DFT results

Compound  System  Functional  Remark  ²⁹Si isotropic hyperfine coupling constant [MHz]  ²⁹Si dipolar hyperfine coupling T (A∥ = a_iso + 2T) [MHz]
4H-SiC  osmium substituting for silicon, 4H polytype, charge +1, spin 1/2, on the quasi-cubic site of Si, about Cs symmetry, nucleus: Si with 4 C at 1.88 to 1.90 Å, 3.15 Å from the atom with the most spin  DD-PBE0 on HSE06 geometries  the isotropic part lacks core polarization  3.24  -0.33